| Crystal | Case | Functional | Remark | Result |
|---|---|---|---|---|
| shorted capacitor of polar (Pca21) Hf0.5Zr0.5O2 (001) on Ti-ended TiN(111) and under Pd(111) | 8 cation planes thick, ordered alloy, rock-salt TiN and fcc Pd strained to fit the film, abrupt single-domain model, polarization counted from cubic fluorite, polarized toward the top interface | PBEsol with a finer k-mesh on r2SCAN+rVV10 geometries | the same calculation in HSE06 missed its lab check; the top electrode is strained by up to 5.4% | n-type SBH (polarization away from the interface) 1.02 eV; n-type SBH (polarization into the interface) 3.06 eV; Schottky barrier for holes Φ_Bp (P away from the contact) 3.10 eV; Schottky barrier for holes Φ_Bp (P toward the contact) 1.06 eV |
| wurtzite-phase Al0.86Sc0.14N (0001) layer between two grounded Mo-terminated MoN (0001) contacts | 8 cation layers thick, ordered alloy with zigzag minority-cation chains, NiAs-type MoN strained to match the film, abrupt interfaces, single domain | PBEsol with a finer k-mesh on r2SCAN+rVV10 geometries | the same calculation in HSE06 missed its lab check | n-type SBH (polarization away from the interface) 1.22 eV; n-type SBH (polarization into the interface) 1.79 eV; Schottky barrier for holes Φ_Bp (P away from the contact) 2.18 eV; Schottky barrier for holes Φ_Bp (P toward the contact) 1.62 eV |
| metal-ferroelectric-metal stack of (111)-oriented Pca2_1 ZrO2 and Cr(111) electrodes at zero bias | abrupt single-domain model, 6 cation planes across the film, bcc Cr lattice-matched to the film by strain, cubic fluorite as the polarization reference | r2SCAN+rVV10 | the same calculation in HSE06 missed its lab check; the electrode is strained by up to 6.5%; an electrode reconstructed; sensitive to spin | n-type SBH (polarization away from the interface) 0.94 eV; n-type SBH (polarization into the interface) 1.33 eV; Schottky barrier for holes Φ_Bp (P away from the contact) 3.46 eV; Schottky barrier for holes Φ_Bp (P toward the contact) 3.07 eV |
| wurtzite Al0.67Sc0.33N(0001) capacitor with short-circuited Mo(110) electrodes | 8 cation planes thick, ordered alloy with zigzag chains of the rarer cation, bcc Mo strained to fit the film, abrupt single-domain model, with Al in place of the metal of the electrode's first plane at its top interface, polarized toward the top interface | r2SCAN+rVV10 | the same calculation in HSE06 missed its lab check; an electrode reconstructed | n-type SBH (polarization away from the interface) 1.05 eV; n-type SBH (polarization into the interface) 1.38 eV; Schottky barrier for holes Φ_Bp (P away from the contact) 2.30 eV; Schottky barrier for holes Φ_Bp (P toward the contact) 1.97 eV |
| a shorted capacitor of polar (Pca21) Hf0.5Zr0.5O2 (001) between Mo(110) electrodes | 8 cation planes thick, ordered alloy, bcc Mo strained to fit the film, abrupt single-domain model, polarization counted from cubic fluorite, with Ti in place of the metal of the electrode's first plane at its top interface, polarized toward the top interface | r2SCAN+rVV10 | the same calculation in HSE06 missed its lab check; a band edge is near the Fermi level in r2SCAN+rVV10, so carriers may spill into the film; electrons in the film probably pin an interface's barrier | n-type SBH (polarization away from the interface) 1.45 eV; n-type SBH (polarization into the interface) 0.31 eV; Schottky barrier for holes Φ_Bp (P away from the contact) 3.13 eV; Schottky barrier for holes Φ_Bp (P toward the contact) 4.28 eV |
| tetragonal P4mm PbTiO3 (001) grown on a SrO-terminated SrRuO3(001) bottom electrode and capped with an Au(001) top electrode, in short circuit | N = 17 cation planes, TiO2 termination, cubic-perovskite SrRuO3 and fcc Au strained into registry with the film, abrupt monodomain model, P down obtained spontaneously from P up | LDA on r2SCAN+rVV10 geometries | the same calculation in HSE06 missed its lab check; the top electrode is strained by up to 5.7%; sensitive to the k-mesh; carriers spilled into the film in r2SCAN+rVV10, so barriers and fields reflect a pinned band edge, not the interface | n-type SBH (polarization away from the interface) 0.74 eV; n-type SBH (polarization into the interface) -0.30 eV; Schottky barrier for holes Φ_Bp (P away from the contact) 0.82 eV; Schottky barrier for holes Φ_Bp (P toward the contact) 1.86 eV |
| a shorted capacitor of polar (Pca21) Hf0.5Zr0.5O2 (001) between Si-ended CoSi2(001) electrodes | 8 cation planes thick, ordered alloy, fluorite-type CoSi2 strained to fit the film, abrupt single-domain model, polarization counted from cubic fluorite, with 1/2 H added for each outermost cation at its top interface, polarized toward the top interface | RPBE on r2SCAN+rVV10 geometries | the same calculation in HSE06 missed its lab check; the electrode is strained by up to 5.1% | n-type SBH (polarization away from the interface) 1.29 eV; n-type SBH (polarization into the interface) 0.87 eV; Schottky barrier for holes Φ_Bp (P away from the contact) 2.84 eV; Schottky barrier for holes Φ_Bp (P toward the contact) 3.26 eV |
| a shorted capacitor of wurtzite AlN (0001) between Pt(111) electrodes | 8 cation planes thick, fcc Pt strained to fit the film, single domain, with 1/3 F added for each outermost cation at its top interface, polarized away from the top interface | RPBE on r2SCAN+rVV10 geometries | the same calculation in HSE06 missed its lab check; an interface reacted | n-type SBH (polarization away from the interface) 2.64 eV; n-type SBH (polarization into the interface) 3.08 eV; Schottky barrier for holes Φ_Bp (P away from the contact) 1.71 eV; Schottky barrier for holes Φ_Bp (P toward the contact) 1.27 eV |
| ferroelectric Pca2_1 ZrO2(111) film sandwiched between Ru(0001) electrodes under short-circuit conditions | 6 cation planes thick, hcp Ru strained to fit the film, abrupt single-domain model, polarization counted from cubic fluorite, with 1 O added for each outermost cation at its top interface, polarized away from the top interface | PBEsol on r2SCAN+rVV10 geometries | the same calculation in HSE06 missed its lab check | n-type SBH (polarization away from the interface) 2.10 eV; n-type SBH (polarization into the interface) 1.66 eV; Schottky barrier for holes Φ_Bp (P away from the contact) 1.72 eV; Schottky barrier for holes Φ_Bp (P toward the contact) 2.16 eV |
| a shorted capacitor of polar (Pca21) Hf0.5Zr0.5O2 (001) on Ti-ended TiN(111) and under Au(111) | 8 cation planes thick, ordered alloy, rock-salt TiN and fcc Au strained to fit the film, abrupt single-domain model, polarization counted from cubic fluorite, polarized away from the top interface | spin-polarized r2SCAN+rVV10 on geometries relaxed without spin | the same calculation in HSE06 missed its lab check; the film became distorted at an interface | n-type SBH (polarization away from the interface) 2.34 eV; n-type SBH (polarization into the interface) 0.38 eV; Schottky barrier for holes Φ_Bp (P away from the contact) 2.29 eV; Schottky barrier for holes Φ_Bp (P toward the contact) 4.24 eV |
| tetragonal (P4mm) BaTiO3(001) sandwiched between short-circuited Fe(001) electrodes | 16 cation planes thick, ending in TiO2 below and BaO above, bcc Fe strained to fit the film, abrupt single-domain model, polarized away from the top interface, reached by spontaneous reversal from the opposite polarity | HSE06 band edges on the r2SCAN+rVV10 line-up | this method missed its lab check; carriers spilled into the film in r2SCAN+rVV10, so barriers and fields reflect a pinned band edge, not the interface | n-type SBH (polarization away from the interface) 0.28 eV; n-type SBH (polarization into the interface) 0.25 eV; Schottky barrier for holes Φ_Bp (P away from the contact) 3.05 eV; Schottky barrier for holes Φ_Bp (P toward the contact) 3.08 eV |
| VN(001)/P4mm-PbTiO3(001)/VN(001) capacitor under short-circuit boundary conditions | 16 cation planes thick, ending in TiO2 below and PbO above, rock-salt VN strained to fit the film, abrupt single-domain model, polarized away from the top interface | PBEsol on r2SCAN+rVV10 geometries | the same calculation in HSE06 missed its lab check; the electrode is strained by up to 5.3%; sensitive to the k-mesh; carriers spilled into the film in r2SCAN+rVV10, so barriers and fields reflect a pinned band edge, not the interface | n-type SBH (polarization away from the interface) -0.18 eV; n-type SBH (polarization into the interface) -0.26 eV; Schottky barrier for holes Φ_Bp (P away from the contact) 1.84 eV; Schottky barrier for holes Φ_Bp (P toward the contact) 1.93 eV |
| wurtzite Al0.86B0.14N(0001) film sandwiched between N-terminated TiN(111) electrodes under short-circuit conditions | 8 cation planes across the film, ordered cation sublattice with zigzag chains of the minority species, film's in-plane lattice imposed on NaCl-type TiN, no domain walls | PBEsol with a finer k-mesh on r2SCAN+rVV10 geometries | the same calculation in HSE06 missed its lab check; an electrode reconstructed; an interface reacted | n-type SBH (polarization away from the interface) 3.19 eV; n-type SBH (polarization into the interface) 3.15 eV; Schottky barrier for holes Φ_Bp (P away from the contact) 1.26 eV; Schottky barrier for holes Φ_Bp (P toward the contact) 1.30 eV |
| tetragonal (P4mm) PbZr0.5Ti0.5O3(001) sandwiched between short-circuited Al(001) electrodes | 16 cation planes thick, ending in (Zr,Ti)O2 below and PbO above, ordered alloy, fcc Al strained to fit the film, abrupt single-domain model, polarized away from the top interface | TASK on r2SCAN+rVV10 geometries | the same calculation in HSE06 missed its lab check | n-type SBH (polarization away from the interface) 1.52 eV; n-type SBH (polarization into the interface) 0.85 eV; Schottky barrier for holes Φ_Bp (P away from the contact) 1.89 eV; Schottky barrier for holes Φ_Bp (P toward the contact) 2.56 eV |
| WSi2(110)/FE-ZrO2(001) (Pca2_1)/WSi2(110) junction at zero bias (short circuit) | 8 cation planes thick, tetragonal WSi2 strained to fit the film, abrupt single-domain model, polarization counted from cubic fluorite | LDA on r2SCAN+rVV10 geometries | the same calculation in HSE06 missed its lab check; the electrode is strained by up to 7.2% | n-type SBH (polarization away from the interface) 0.95 eV; n-type SBH (polarization into the interface) 1.95 eV; Schottky barrier for holes Φ_Bp (P toward the contact) 1.87 eV |
| tetragonal (P4mm) PbZr0.5Ti0.5O3(001) sandwiched between short-circuited V(001) electrodes | 16 cation planes thick, ending in (Zr,Ti)O2 below and PbO above, ordered alloy, bcc V strained to fit the film, single domain, polarized away from the top interface | LDA on r2SCAN+rVV10 geometries | the same calculation in HSE06 missed its lab check; the electrode is strained by up to 5.3%; an interface reacted; carriers spilled into the film in r2SCAN+rVV10, so barriers and fields reflect a pinned band edge, not the interface | n-type SBH (polarization away from the interface) 0.96 eV; n-type SBH (polarization into the interface) -0.33 eV; Schottky barrier for holes Φ_Bp (P away from the contact) 1.41 eV; Schottky barrier for holes Φ_Bp (P toward the contact) 2.70 eV |
| ferroelectric o-phase (Pca21) HfO2 (001) layer between two grounded Ti-terminated TiN (111) contacts | 8 cation planes thick, rock-salt TiN strained to fit the film, abrupt single-domain model, polarization counted from cubic fluorite, with 1/2 F added for each outermost cation at its top interface, polarized away from the top interface | PBEsol on r2SCAN+rVV10 geometries | the same calculation in HSE06 missed its lab check | n-type SBH (polarization away from the interface) 1.12 eV; n-type SBH (polarization into the interface) 1.10 eV; Schottky barrier for holes Φ_Bp (P away from the contact) 3.26 eV; Schottky barrier for holes Φ_Bp (P toward the contact) 3.29 eV |
| tetragonal P4mm PbTiO3 (001) grown on a SrO-terminated SrRuO3(001) bottom electrode and capped with an Al(001) top electrode, in short circuit | N = 17 cation planes, TiO2 termination, cubic-perovskite SrRuO3 and fcc Al strained into registry with the film, abrupt monodomain model, P down obtained spontaneously from P up | RPBE on r2SCAN+rVV10 geometries | the same calculation in HSE06 missed its lab check; an electrode reconstructed; carriers spilled into the film in r2SCAN+rVV10, so barriers and fields reflect a pinned band edge, not the interface | n-type SBH (polarization away from the interface) -0.15 eV; n-type SBH (polarization into the interface) -0.15 eV; Schottky barrier for holes Φ_Bp (P away from the contact) 1.88 eV; Schottky barrier for holes Φ_Bp (P toward the contact) 1.88 eV |
| ferroelectric o-phase (Pca21) Hf0.5Zr0.5O2 (001) layer between two grounded Ti-terminated TiN (111) contacts | 8 cation planes, ordered alloy model, TiN in the rock-salt structure strained to fit the film, abrupt interfaces with a single polar domain, P counted from cubic fluorite, top-interface first electrode plane with its metal swapped for Al, polarized toward the top interface | HSE06 band edges on the r2SCAN+rVV10 line-up | this method missed its lab check; electrons in the film probably pin an interface's barrier; the film became distorted at an interface | n-type SBH (polarization away from the interface) 1.41 eV; n-type SBH (polarization into the interface) 0.69 eV; Schottky barrier for holes Φ_Bp (P away from the contact) 4.35 eV; Schottky barrier for holes Φ_Bp (P toward the contact) 5.07 eV |
| a shorted capacitor of polar (Pca21) HfO2 (111) between Co(0001) electrodes | 6 cation planes thick, hcp Co strained to fit the film, abrupt single-domain model, polarization counted from cubic fluorite | RPBE on r2SCAN+rVV10 geometries | the same calculation in HSE06 missed its lab check; an electrode reconstructed | n-type SBH (polarization away from the interface) 1.82 eV; n-type SBH (polarization into the interface) 1.93 eV; Schottky barrier for holes Φ_Bp (P away from the contact) 2.74 eV; Schottky barrier for holes Φ_Bp (P toward the contact) 2.63 eV |